| Formula | Case | Method | Remark | Result |
|---|---|---|---|---|
| Al0.75Sc0.25N:Ga (8.33 cat%), layered hexagonal structure with the layers fixed flat | in-plane lattice fixed to that of wurtzite (0001) at -2% biaxial strain, one Al32Sc12Ga4N48 special quasirandom structure | r²SCAN+rVV10 | - | effective coordination number (ECN) of Al 3.2; mean bond distance of Al to its bonded neighbours 1.793 angstrom; effective coordination number (ECN) of Ga 3.1; mean bond distance of Ga to its bonded neighbours 1.814 angstrom; effective coordination number (ECN) of Sc 4.0; mean bond distance of Sc to its bonded neighbours 1.998 angstrom |
| polar orthorhombic (Pca21) Hf0.5Zr0.5O2 with Al on 6.25% of the cation sites and compensating vacancies on 1.56% of the O sites | clamped to the polar phase's (111) plane at -1% biaxial strain, in its own lowest orientation, one quasi-random Hf15Zr15Al2O63 cell | r²SCAN+rVV10 | - | effective coordination number (ECN) of Al 4.9; mean bond distance of Al to its bonded neighbours 1.889 angstrom; effective coordination number (ECN) of Hf 6.6; mean bond distance of Hf to its bonded neighbours 2.120 angstrom; effective coordination number (ECN) of Zr 6.5; mean bond distance of Zr to its bonded neighbours 2.130 angstrom |
| perovskite phase of DyAlO3 | Pnma symmetry, no applied stress | r²SCAN+rVV10 | not checked against measurements | ECN of Al 6; maximum aluminum offset with respect to its site in the ideal structure 0.00 angstrom; maximum oxygen offset with respect to its site in the ideal structure 0.45 angstrom |
| wurtzite AlN co-doped with Mg (8.33% of cation sites) and V (4.17% of cation sites) | relaxed lattice parameters and positions (zero stress), one Al42Mg4V2N48 SQS, no configurational averaging | r²SCAN+rVV10 | - | effective coordination number (ECN) of Al 4.0; mean bond distance of Al to its bonded neighbours 1.889 angstrom; effective coordination number (ECN) of Mg 4.0; mean bond distance of Mg to its bonded neighbours 2.034 angstrom; effective coordination number (ECN) of V 3.9; mean bond distance of V to its bonded neighbours 1.816 angstrom |
| P42/nmc-phase HfO2 with 6.25% Al and 3.12% Si cation substitution, compensated by vacancies on 1.56% of the O sites | relaxed lattice parameters and positions (zero stress), one Hf29Al2SiO63 SQS, no configurational averaging | r²SCAN+rVV10 | the tetragonal cell is distorted, and is tetragonal only on average | effective coordination number (ECN) of Al 4.8; mean bond distance of Al to its bonded neighbours 1.865 angstrom; effective coordination number (ECN) of Hf 6.5; mean bond distance of Hf to its bonded neighbours 2.124 angstrom; effective coordination number (ECN) of Si 4.0; mean bond distance of Si to its bonded neighbours 1.638 angstrom |
| wurtzite AlN co-doped with Zn (12.5% of cation sites) and Hf (12.5% of cation sites) | relaxed lattice parameters and positions (zero stress), one Al36Zn6Hf6N48 SQS, no configurational averaging | r²SCAN+rVV10 | - | effective coordination number (ECN) of Al 3.9; mean bond distance of Al to its bonded neighbours 1.896 angstrom; effective coordination number (ECN) of Hf 4.0; mean bond distance of Hf to its bonded neighbours 2.041 angstrom; effective coordination number (ECN) of Zn 3.9; mean bond distance of Zn to its bonded neighbours 2.031 angstrom |
| layered hexagonal (held flat) Al0.75Sc0.25N with Ga on 8.33% of the cation sites | stress-free, one quasi-random Al32Sc12Ga4N48 cell | r²SCAN+rVV10 | - | effective coordination number (ECN) of Al 4.6; mean bond distance of Al to its bonded neighbours 1.968 angstrom; effective coordination number (ECN) of Ga 4.4; mean bond distance of Ga to its bonded neighbours 1.999 angstrom; effective coordination number (ECN) of Sc 4.9; mean bond distance of Sc to its bonded neighbours 2.106 angstrom |
| Ca-Hf codoped zincblende AlN with 8.33% and 8.33% of the cations replaced, respectively | relaxed lattice parameters and positions (zero stress), one Al40Ca4Hf4N48 SQS, no configurational averaging | r²SCAN+rVV10 | - | effective coordination number (ECN) of Al 4.0; mean bond distance of Al to its bonded neighbours 1.903 angstrom; effective coordination number (ECN) of Hf 4.0; mean bond distance of Hf to its bonded neighbours 2.038 angstrom; effective coordination number (ECN) of Ca 4.0; mean bond distance of Ca to its bonded neighbours 2.257 angstrom |
| antipolar HfO2 (orthorhombic, Pbca, No. 61) with site occupancies of 3.12% Al (cation) and 1.56% F (anion) | relaxed lattice parameters and positions (zero stress), one Hf31AlO63F SQS, no configurational averaging | r²SCAN+rVV10 | - | effective coordination number (ECN) of Al 4.9; mean bond distance of Al to its bonded neighbours 1.936 angstrom; effective coordination number (ECN) of Hf 6.9; mean bond distance of Hf to its bonded neighbours 2.132 angstrom; effective coordination number (ECN) of O 3.4; mean bond distance of O to its bonded neighbours 2.124 angstrom |
| perovskite phase of PrAlO3 | sp. gr. R-3c, zero applied stress | r²SCAN+rVV10 | not checked against measurements | ECN of Al 6; maximum aluminum offset with respect to its site in the ideal structure 0.00 angstrom; maximum oxygen offset with respect to its site in the ideal structure 0.22 angstrom |
| wurtzite AlN with Mg on 8.33% of the cation sites and Sn on 8.33% of the cation sites | stress-free, one quasi-random Al40Mg4Sn4N48 cell | r²SCAN+rVV10 | - | effective coordination number (ECN) of Al 4.0; mean bond distance of Al to its bonded neighbours 1.895 angstrom; effective coordination number (ECN) of Mg 4.0; mean bond distance of Mg to its bonded neighbours 2.046 angstrom; effective coordination number (ECN) of Sn 4.0; mean bond distance of Sn to its bonded neighbours 2.043 angstrom |
| wurtzite AlN co-doped with Li (8.33% of cation sites) and Ta (8.33% of cation sites) | relaxed lattice parameters and positions (zero stress), one Al40Li4Ta4N48 SQS, no configurational averaging | r²SCAN+rVV10 | - | effective coordination number (ECN) of Al 3.8; mean bond distance of Al to its bonded neighbours 1.885 angstrom; effective coordination number (ECN) of Li 3.8; mean bond distance of Li to its bonded neighbours 2.038 angstrom; effective coordination number (ECN) of Ta 4.1; mean bond distance of Ta to its bonded neighbours 1.955 angstrom |